Calculated properties

Q: What does optB88-vdW give for Bi2Au7AgIn4Sb2 (space group Cm, monoclinic)?
A: The computed VBM–CBM gap is 0.00 eV.

Task: estimate the r²SCAN result for MoTi2CrN4 (11-20) (space group P3m1, trigonal) (4.2 Å film) (remark: doubtful: the average over energy may be far from the value at the Fermi level itself, and can even change the other way).
Answer: density of states within about 0.2 eV of the Fermi energy 0.637 states/eV per atom

Q: What does PBEsol give for GaIn2Ti9N3 (space group P-3m1, trigonal)?
A: The mean atomic volume is 14.0 Å³/atom.

Task: estimate the PBEsol result for the point defect F_O (next to 2 Ti) in Ti2ScSr3O9 (space group P-3m1, trigonal) (1 in 18).
Answer: density of states within about 0.4 eV of the Fermi energy 0.295 states/eV per atom

Q: What does HSE06+D3(BJ) give for an isolated sheet of ordered GaSe0.75S0.25 (space group C2/m, monoclinic) (1 layer) (remark: doubtful)?
A: The EA is 3.40 eV.

Task: estimate the HSE06 result for In substituting for Sn in Rh7Sn (space group Fm-3m) (1 in 4).
Answer: density of states within about 0.4 eV of the Fermi energy 0.730 states/eV per atom

Q: What does optB86b-vdW give for Ga4IrCo3 (space group Pmmm, orthorhombic) (remark: doubtful: it includes the strain energy of another functional's geometry)?
A: The E_form is -0.31 eV per atom.

Q: What does PBEsol give for VMnInF6 (11-20) (space group P312, trigonal) (11.0 Å film)?
A: The EA is 4.36 eV.

Q: What does r2SCAN+SOC give for CuHfSc (110) (space group I4mm, tetragonal) (4.4 Å film)?
A: The computed VBM–CBM gap is 0.00 eV.

Task: estimate the r²SCAN result for Ni2RuW2Si4 (11-20) (space group P3m1, trigonal) (7.8 Å film).
Answer: density of states within about 0.2 eV of the Fermi energy 0.428 states/eV per atom

Q: What does PBEsol give for Ag substituting for Mg (6-fold site) in CaMg4Rh (space group Pmma) (1 in 16)?
A: The substitution energy is 0.00 eV.

Task: estimate the HSE06 result for the neutral point defect Cu_Ir in Cu3Ir4O12 (space group Im-3, cubic) (38-atom cell, from the pure elements) (remark: doubtful: it includes the strain energy of another functional's geometry).
Answer: formation enthalpy 2.02 eV